[rev-vdW-DF2//r2SCAN+rVV10] HCl-treated TiO2 anatase (001) (bare before treatment, 7.0 HCl/nm² adsorbed), removal of one surface atom as TiCl4(g), 1.28 nm² cell (remark: not checked against measurements; a rebuilt layer, which a real surface needn't reach; an upper bound; the starting surface has a lower form): E_rem, lowest value among the sites found, any ligands sourced from the surface = 2.76 eV
[RPBE//r2SCAN+rVV10] O-covered ZrN(100) at a coverage of 2.4 O atoms/nm², starting from the clean surface, removal of one surface atom as Zr(g), 0.84 nm² cell (remark: not checked against measurements; a rebuilt layer, which a real surface needn't reach; an upper bound): E_rem, lowest value among the sites found, any ligands sourced from the surface = 7.84 eV
[rev-vdW-DF2//r2SCAN+rVV10] initially unpassivated, dimerized diamond (100) in the symmetric (2×1) structure, after adsorbing 2.0 chlorine atoms per nm², removal of one surface atom as CCl2(g), 1.01 nm² cell (remark: not checked against measurements; an upper bound; its electronic state is in doubt; r2SCAN+rVV10's magnetism here may be an artefact): E_rem, lowest value among the sites found, any ligands sourced from the surface = 9.27 eV
[rev-vdW-DF2//r2SCAN+rVV10] I-covered InP(110) at a coverage of 1.4 I atoms/nm², starting from the clean surface, removal of one surface atom as InI(g), 1.47 nm² cell (remark: not checked against measurements; an upper bound): E_rem, lowest value among the sites found, any ligands sourced from the surface = 2.15 eV
[rev-vdW-DF2//r2SCAN+rVV10] α-quartz SiO2(10-10) with 7.6 vicinal silanols per nm², after adsorbing 6.1 HCl per nm², removal of one surface atom as SiCl4(g), 1.31 nm² cell (remark: not checked against measurements; an upper bound): E_rem, lowest value among the sites found, any ligands sourced from the surface = 4.62 eV
[RPBE//r2SCAN+rVV10] 4H-SiC(0001), with one H on each top Si atom, after replacing 6.1 H per nm² by I, removal of one surface atom as SiI(g), 0.98 nm² cell (remark: not checked against measurements; an upper bound; on the hexagonally stacked one of this polytype's two terraces): E_rem, lowest value among the sites found, any ligands sourced from the surface = 6.51 eV
[r2SCAN+rVV10] initially bare tetragonal SrTiO3(001), SrO-ended, after replacing 2.5 O per nm² by 2 F each, removal of one surface atom as TiF4(g), 1.21 nm² cell (remark: not checked against measurements; an upper bound): E_rem, lowest value among the sites found, any ligands sourced from the surface = 9.04 eV
[RPBE//r2SCAN+rVV10] initially bare NbN(100), after adsorbing 7.7 H per nm², removal of one surface atom as NH3(g), 0.78 nm² cell (remark: not checked against measurements; a rebuilt layer, which a real surface needn't reach; an upper bound): E_rem, lowest value among the sites found, any ligands sourced from the surface = 0.81 eV
[HSE06//r2SCAN+rVV10] HF-exposed hydroxylated m-ZrO2(001) (starting surface 7.5 bridging OH/nm², HF uptake 0.9 per nm²), removal of one surface atom as H2O(g), 1.07 nm² cell (remark: not checked against measurements; an upper bound): E_rem, lowest value among the sites found, any ligands sourced from the surface = 1.35 eV
[HSE06//r2SCAN+rVV10] previously adsorbate-free (110) face of GaAs loaded with 4.4 HCl per square nanometer, removal of one surface atom as GaCl3(g), 1.35 nm² cell (remark: not checked against measurements; an upper bound): E_rem, lowest value among the sites found, any ligands sourced from the surface = 3.02 eV
[rev-vdW-DF2//r2SCAN+rVV10] Ge(111) with top-site H termination (one H per top Ge atom) and 7.2 Cl per nm² substituted for H, removal of one surface atom as GeCl2(g), 1.25 nm² cell (remark: not checked against measurements; an upper bound): E_rem, lowest value among the sites found, any ligands sourced from the surface = 2.56 eV
[RPBE//r2SCAN+rVV10] NH2/NH3-terminated AlN(0001) (3:1, one ligand on every top Al) after HCl adsorption at 2.0 nm⁻², removal of one surface atom as NH3(g), 1.00 nm² cell (remark: not checked against measurements; a rebuilt layer, which a real surface needn't reach; an upper bound; the polar slab has an unscreened field): E_rem, lowest value among the sites found, any ligands sourced from the surface = 0.31 eV